Simulation summary

* gaseous BCl(OiPr), name: chloro(isopropoxo)boron: B2GP-PLYP-D3(BJ)//ωB97X-D3(BJ) (remark: not checked against measurements) vertical ionization energy 8.08 eV, adiabatic ionization energy 6.20 eV, vertical electron affinity 0.31 eV, adiabatic electron affinity (the anion is in loosely held pieces) 1.09 eV, anion vertical detachment energy (the anion is in loosely held pieces) 4.31 eV
* alpha-cristobalite SiO₂ (101) surface, single silanol coverage 4.9 /nm², reaction O-SiHCl2* + H2O → O-SiHCl(OH)* + HCl (co-reactant's ligand exchange; following O-H* + SiHCl3 → O-SiHCl2* + HCl; the grafted Si is bonded to one O of the surface), slab model with a 1.63 nm² lateral cell: ωB97M-V//r2SCAN+rVV10 (remark: not checked against measurements) adsorption energy before reaction (negative if bound) -0.59 eV, reaction energy (from the separated reactants to the separated products) -0.39 eV, reaction energy (from the separated reactants to the adsorbed products, before desorption) -0.65 eV, desorption energy of the gaseous product 0.27 eV
* bare a-InGaZnO₄, C atom (in C2H5; bonded to 2 H and C, and to Ga of the surface) of reacted AlEt3 (split into C4H10Al (on O) and C2H5 (on Ga)), adsorbate coverage of 0.86 per nm²: r2SCAN on r2SCAN+rVV10 geometries (remark: one small patch, and a learned potential made the glass; other products may be lower) Bader charge of C (ground state) -0.36 e, Bader charge of C (with the core hole, counting its charge) -1.19 e, adsorbate's gain of Bader electrons with the core hole (which overstates the charge transfer) 0.40
* LiIr (P-6m2), (10-10) top surface, current along [-12-10], single crystal with fully diffuse surfaces: r2SCAN + a Boltzmann size-effect model (remark: not checked against measurements; its bulk resistivity comes from a calculation that missed its lab check) thin-film resistivity at 295 K (5 nm thick) 11.0 μΩ cm, thin-film resistivity at 295 K (10 nm thick) 8.98 μΩ cm, thin-film resistivity at 295 K (20 nm thick) 7.71 μΩ cm
* amorphous Si₃N₄ surface with 4.3 NH₂ nm⁻² and 4.3 NH nm⁻², reaction N-H* + Ru(tmm)(CO)3 → N-Ru(CO)3(tmm·H)* (Ru(tmm)(CO)3 = tricarbonyl(trimethylenemethane)ruthenium) at a full inhibitor layer of butylamine (bound by BuNH2 → C4H11N*; 1.7 per nm²), less one molecule per cell,, 1.16 nm² of surface per supercell: optB88-vdW//r2SCAN+rVV10 (remark: not checked against measurements; its edge-sharing tetrahedra may be unusually reactive; one patch of a glass that a learned potential made; the slab has a lower form) reaction energy (from the separated reactants to the adsorbed products) -0.30 eV
* LaF3(0001), top La atom (originally bonded to 9 F) carrying 2 Br (the surface has 2 F fewer), 1.33 nm² cell: r2SCAN+rVV10 Bader charge of the La atom 2.33 e, total Bader charge of the ligands -1.42 e, outward displacement of the La atom 0.01 Å, length of the La atom's shortest bond to the surface 2.40 Å, number of the La atom's remaining bonds to the surface 7
* polar o-Hf₀.₅Zr₀.₅O₂ with 6.25% of the cations replaced by La and 1.56% of the O sites left vacant as compensation, (111)-oriented film at +1% epitaxial strain, biaxial, one Hf₁₅Zr₁₅La₂O₆₃ special quasirandom structure, uniform switching in which polar layers become spacers and vice versa: HSE06 on r2SCAN+rVV10 geometries calculated band gap (at the transition state) 5.09 eV
* amorphous mixed oxide of indium, gallium and zinc in the atomic proportions 2:2:1, Ga atom (bonded to 4 O; 2.84 Å from the defect) at interstitial H (charge -1; as H on metal; nearest metals Ga at 1.8 Å, In at 1.9 Å, Ga at 2.8 Å, In at 3.1 Å and In at 3.3 Å): LAK on r2SCAN geometries (remark: such values missed their lab check; a learned potential made the glass; usually not the lowest form at this charge) quadrupole coupling C_Q of ⁷¹Ga -18.9 MHz
* the reaction BH2OH* → BHOH* + H* on Ru(0001): harmonic transition-state theory on RPBE//rev-vdW-DF2 (remark: a bond is so stretched that an adsorbate may be little more than its pieces) log10 of the backward rate constant in s⁻¹ (300 °C, per site at unit coverages) 8.7
* 2H-molybdenum disulfide (P6₃/mmc, No. 194), magnesium dopant on a molybdenum site (MgMo): DD-RSH-CAM (remark: a further charge may be stable) highest stable charge 0.00 e
* clean Mo(110), reaction [C5H7O2]* + Mo(NMe2)4 → NMe2* + [C5H7O2]Mo(NMe2)3* (Mo(NMe2)4 = tetrakis(dimethylamido)molybdenum) at a full inhibitor layer of acetylacetone (enol) (bound by Hacac → C5H7O2* + ½ H2; 3.3 per nm²), less one molecule per cell,, 1.54 nm² of surface per supercell: r2SCAN+rVV10 (remark: an unconfirmed saddle; the reference layer relaxed to a lower form) reacting Mo-O distance at the transition state 2.20 Å, reacting Mo-N distance at the transition state (shorter of two) 2.55 Å, reacting Mo-N distance at the transition state (longer of two) 2.71 Å
* polycrystalline fcc Rh conductor line with an insulating liner 1 nm thick, trench twice as deep as wide, 295 K, diffuse walls, grain length three times the conductor's width: PBEsol + a Boltzmann-Landauer line model (remark: not checked against measurements; some of the line model's inputs missed their lab checks) resistance per length (12 nm wide trench) 334 Ω/μm
* Si(100)-(2×1) passivated with one F per dimer atom (two per dimer), etch step (*Ge)2SiF2 + HF(g) → (*Ge)SiF3 + *GeH (HF breaking the Si-Ge back bond; once the site has reacted with 1 F2; Ge in place of three of the site's Si neighbours), periodic surface cell, 1.18 nm² in area: rev-vdW-DF2//r2SCAN+rVV10 (remark: r2SCAN+rVV10 missed its lab check on barriers) activation barrier (from the adsorbed state) 1.18 eV, transition-state energy (relative to the separated reactants) 0.91 eV, reverse barrier 1.85 eV, overall barrier (largest rise from any state to a later one) 1.18 eV
* niobium arsenide (I4₁md, No. 109), unsupported 1.13-nm-thick nanosheet with (112) faces, made, thickness: 10 atomic layers, surfaces: nonequivalent, top termination: Nb: RPBE on rescaled r2SCAN geometries (remark: this method missed its lab check on elements' work functions) work function (mean of the top and bottom faces) 3.98 eV
* clean Ir(111), surface Ir atom (bonded to 9 Ir, and to 2 C of the adsorbate; 0.1 Å above the adsorbate-free surface's top heavy atom; one of 2 alike) beside intact adsorbed aniline, adsorbate coverage of 0.98 per nm²: r2SCAN on r2SCAN+rVV10 geometries Bader charge of Ir (ground state) 0.05 e, Bader charge of Ir (with the core hole, counting its charge) -0.11 e
* α-alumina, carbon dopant on an aluminum site (CAl), charge +2, spin 1/2, about C1 symmetry, nucleus: Al with 5 O at 1.80 to 1.93 Å, 1.88 Å from the atom with the most spin: HSE06 (remark: the isotropic part lacks core polarization) isotropic ²⁷Al hyperfine coupling a -19.1 MHz, axial ²⁷Al hyperfine coupling b (A∥ = a + 2b) 1.08 MHz